Calculated properties

amorphous InGaZnO4, O atom (bonded to 2 In and 1 Zn; to 2 In, 1 Ga and 1 Zn without the defect; 1.92 Å from the defect) at interstitial H (charge +1; as a hydroxyl; nearest metals Ga at 2.3 Å, Zn at 2.4 Å, Zn at 2.6 Å, In at 2.8 Å and In at 2.8 Å); LAK on r2SCAN geometries (remark: such values missed their lab check; a learned potential made the glass; includes a lasting rearrangement of the glass); ¹⁷O quadrupole coupling constant (C_Q): 4.73 MHz